Calculations on ZrCuGe (zirconium copper germanide) (Pnma, #62) with r²SCAN+SOC (remark: doubtful: it includes the strain energy of another functional's geometry) yield an energy of formation of -0.6 eV/atom.
Calculations on Ag₂HfS₂Se (C2/m, #12) with DFT (r2SCAN) yield an energy of formation of -0.9 eV/atom.
Calculations on Ru3Co5Ni2 (Cm) with DFT (PBEsol) yield an energy of formation of 0.1 eV/atom.
With SevenNet-l3i5 (machine-learned potential), we obtain for NbWB (niobium tungsten boride) (Cmcm, #63) an energy of formation of -0.5 eV/atom.
With DFT (r2SCAN), we obtain for intermetallic MgIrZn (Imma, #74) an energy of formation of -0.4 eV/atom.
With hybrid DFT (HSE06), we obtain for Hf2AlN (R-3m) (remark: doubtful: it includes the strain energy of another functional's geometry) an energy of formation of -1.1 eV/atom.
Calculations on Sr2Ga2Al (C2/m) with WC (remark: doubtful: it includes the strain energy of another functional's geometry) yield an energy of formation of -0.5 eV/atom.
Calculations on intermetallic GdSn₂ (Cmcm, #63) with DFT (PBEsol) yield an energy of formation of -0.7 eV/atom.
Calculations on an isolated sheet of NbS₂ (niobium sulfide) (R3m, #160) (1 layer) with DFT (r2SCAN) (remark: doubtful: it includes the strain energy of another functional's geometry) yield an energy of formation of -1.2 eV/atom.
Calculations on an isolated sheet of PbBi₂S₄ (lead bismuth sulfide) (R-3m, #166) (1 layer) with rVV10 yield an energy of formation of -0.5 eV/atom.
Calculations on ScSbSeTe₂ (C2/m, #12) with r²SCAN+D3(BJ) yield an energy of formation of -0.9 eV/atom.
Calculations on In₂Ga₂Al₃N₇ (indium gallium aluminum nitride) (Cm, #8) with PET-OMAD-S (machine-learned potential) yield an energy of formation of -0.8 eV/atom.
Calculations on Ag12In3Au (Im-3m) with DFT (PBEsol) yield an energy of formation of -0.1 eV/atom.
Calculations on intermetallic Zr₂Pd₂Au (Cmcm, #63) with DFT (PBEsol) yield an energy of formation of -0.7 eV/atom.
With PET-OMat-S (machine-learned potential), we obtain for intermetallic Ni₃CuAl₂ (P4/mmm, #123) an energy of formation of -0.5 eV/atom.
With DFT (r2SCAN), we obtain for Zr3NiCu2Al3 (P-62m) an energy of formation of -0.6 eV/atom.